Calculated properties

* amorphous indium-zinc oxide (1:1 In:Zn), H atom (neighbours Zn at 1.86 Å (which has 3 O), In at 1.91 Å (4 O), Zn at 1.98 Å (3 O); nearest O at 2.81 and 2.83 Å) at an O vacancy holding one H (charge +1; as H on metal; the missing O was bonded to 1 In and 3 Zn; nearest metals In at 1.8 Å, Zn at 2.1 Å, Zn at 2.3 Å, Zn at 3.1 Å and Zn at 3.3 Å): r2SCAN meta-GGA (remark: such values missed their lab check, which had only other elements; a learned potential made the glass; includes a lasting rearrangement of the glass; the sign means little, as η is near 1) C_Q (e²qQ/h) of ²H -0.030 MHz, electric field gradient asymmetry parameter 0.91
* O vacancy near the interface of SiO2 on Si-strained Si0.75Ge0.25(110), 2.6 Å from interface 2 in a-SiO2, coordinated by 2 Si: TASK (remark: one site in one model; the carrier is trapped on other atoms nearby; its rebonding leaves an atom further out short of a bond; the same calculation in HSE06 missed its lab check) effective correlation energy U (negative for negative-U behavior), charge state +1 -1.41 eV